{"compound": "SrO2", "space_group": "C2/c", "method": "r2SCAN+rVV10", "rigidity modulus [GPa]": 29, "elastic modulus (E) [GPa]": 77}